With HSE06 hybrid DFT, we obtain for a Ga vacancy near the SiO2/GaN interface, polar faces (3.9 Å into the GaN from interface 2, the N face, (000-1), of GaN against SiO2, at a site bonded to 4 N) (remark: one site in one model; not converged with the cell's size; an unsure charge correction; this method missed its lab check; includes rebonding) a vertical charge transition level above the GaN VBM (charge -2 → -3) of 2.95 eV, a reorganisation energy released in charge state -3 after vertical charge transition from -2 of 0.88 eV, a vertical charge transition level above the GaN VBM (charge -3 → -2) of 1.56 eV, a reorganisation energy released in charge state -2 after vertical charge transition from -3 of 0.51 eV and a configuration coordinate displacement ΔQ for the -2/-3 transition of 8.4 amu^½ Å.